1. a free-standing (201) film of 3 cation layers cut from antipolar orthorhombic (Pbca) HfO2, indexed on a 10.0 × 5.2 × 5.0 Å cell, bare: r²SCAN+rVV10 (remark: not checked against measurements; the film left that phase as it relaxed, and what it became depends on the search) mean cation q_Bader (cation layer 1 from the surface, two-face average) 2.59 e, mean cation q_Bader (cation layer 2 from the surface, two-face average) 2.63 e
2. unsupported w-AlN(10-10) film (P6_3mc, 6 cation layers), equilibrium in-plane lattice, per-area values based on the as-cut area, adsorbate-free: r²SCAN+rVV10 (remark: not checked against measurements) mean cation q_Bader (cation layer 1 from the surface, two-face average) 2.38 e, mean cation q_Bader (cation layer 2 from the surface, two-face average) 2.41 e, mean cation q_Bader (cation layer 3 from the surface, two-face average) 2.42 e
3. freestanding Hf0.5Zr0.5O2 membrane with (111) faces and 5 cation layers, derived from the polar oIII polymorph (Pca2_1), both faces modified, each with 1 × (2 Cl replacing one O) per 45 Å² cell, Hf and Zr occupying alternate planes, polar along c: r²SCAN+rVV10 (remark: not checked against measurements; it may have no barrier to the lower form; only metastable) ⟨q_Bader⟩ of cations in cation layer 1 (numbered from the surface that P points to) 2.61 e, ⟨q_Bader⟩ of cations in cation layer 2 (numbered from the surface that P points to) 2.67 e, ⟨q_Bader⟩ of cations in cation layer 3 (numbered from the surface that P points to) 2.67 e, ⟨q_Bader⟩ of cations in cation layer 4 (numbered from the surface that P points to) 2.68 e, ⟨q_Bader⟩ of cations in cation layer 5 (numbered from the surface that P points to) 2.64 e
4. a free-standing (11-20) film of 16 cation layers cut from wurtzite (P63mc) GaN, bare: r²SCAN+rVV10 (remark: not checked against measurements) mean cation q_Bader (cation layer 1 from the surface, two-face average) 1.52 e, mean cation q_Bader (cation layer 2 from the surface, two-face average) 1.62 e, mean cation q_Bader (cation layer 3 from the surface, two-face average) 1.61 e, mean cation q_Bader (cation layer 4 from the surface, two-face average) 1.62 e, mean cation q_Bader (cation layer 5 from the surface, two-face average) 1.62 e, mean cation q_Bader (cation layer 6 from the surface, two-face average) 1.62 e